Computed values

orthorhombic zinc metavanadate (space group Amm2) | PBEsol | lowest zone-center optical phonon frequency (negative if imaginary) 47.46 1/cm | mean high-frequency relative permittivity 4.115 | long-wavelength index of refraction (isotropic average) 2.029
rhombohedral BeHgCd₂S₄ (space group R3m) | r2SCAN-L | effective mass of electrons 0.15 m0
rhombohedral PbSnSeTe (space group R3m) | r2SCAN (remark: doubtful: the cell's symmetry or starting geometry may have kept it from a lower structure) | lowest zone-center optical phonon frequency (negative if imaginary) -33.04 1/cm
LuAl (space group Pm-3m) | LDA | mean atomic volume 20 Å³ per atom